With r2SCAN+rVV10, we obtain for H-adsorbed Ge(100) (θ = 6.3 H/nm², clean starting surface: p(2×2), buckled dimers) (1.28 nm² cell) (remark: from a provisional projection) a bond-averaged H-Ge ICOHP for added H atoms with Ge coordination number 1 of -6.06 eV and a mean BO(H–Ge) by ICOBI, added H bonded to 1 Ge of 0.93.
With r2SCAN+rVV10, we obtain for Si0.5Ge0.5(100)-(2×1), each dimer atom carrying one H, after 2.4 HCl per nm² have adsorbed (1.23 nm² cell) (remark: a rebuilt layer, which a real surface needn't reach; from a provisional projection; one random arrangement of the alloy) a bond-averaged H-Ge ICOHP for added H atoms with Ge coordination number 1 of -5.97 eV and a mean BO(H–Ge) by ICOBI, added H bonded to 1 Ge of 0.94.